Crystal  Symmetry  Case  Functional  Remark  Result
AgCuNiSn  P21/m  neutral Cu vacancy, 32-atom cell  r²SCAN  -  mean density of states in a window of roughly ±0.4 eV centred on EF 0.385 states/eV per atom
Ag3Al5  P4mm  point defect Ge_{Al} (site 5 of 5), 1/20 substitution  HSEsol  -  mean density of states in a window of roughly ±0.4 eV centred on EF 0.288 states/eV per atom
Ir3PtGe4  Pm  Ru substituting for Ir (site 1 of 3), 1 in 12  r²SCAN  -  mean density of states in a window of roughly ±0.4 eV centred on EF 0.380 states/eV per atom
Ag7Al  Fm-3m  point defect Tl_{Al}, 1/4 substitution  HISS  doubtful  mean density of states in a window of roughly ±0.4 eV centred on EF 0.193 states/eV per atom
L21 TaCo2Al  -  point defect Zr_{Ta}, 1/8 substitution  PBEsol  -  mean density of states in a window of roughly ±0.4 eV centred on EF 0.538 states/eV per atom; spin polarisation in the vicinity of the Fermi level 6.44 %; total magnetic moment per cell 14.7 Bohr magnetons; maximum spin magnetic moment on a single atom 0.957 Bohr magnetons
TiPt3Si6  P3m1  -  r²SCAN+rVV10  -  mean density of states in a window of roughly ±0.4 eV centred on EF 0.346 states/eV per atom
LaAg2Zn  R-3m  -  r²SCAN  -  mean density of states in a window of roughly ±0.4 eV centred on EF 0.650 states/eV per atom
Sr4Al2Ge2BiAs  Pm  -  LDA  -  mean density of states in a window of roughly ±0.4 eV centred on EF 0.243 states/eV per atom
YRuSn3  I4mm  Ta substituting for Y, 1 in 5  TM  -  mean density of states in a window of roughly ±0.4 eV centred on EF 0.486 states/eV per atom
CdSn2Te3  I4/mmm  neutral point defect V_{Sn}, 30-atom simulation cell  r²SCAN  -  mean density of states in a window of roughly ±0.4 eV centred on EF 0.263 states/eV per atom
Pt12InSn3  P4/mmm  point defect Pd_{Pt} (site 1 of 5), 1/24 substitution  PBEsol  -  mean density of states in a window of roughly ±0.4 eV centred on EF 0.424 states/eV per atom
double perovskite Ba2LuIrO6  -  -  r²SCAN  -  mean density of states in a window of roughly ±0.4 eV centred on EF 0.294 states/eV per atom; spin polarisation in the vicinity of the Fermi level -89.34 %; maximum spin magnetic moment on a single atom 0.960 Bohr magnetons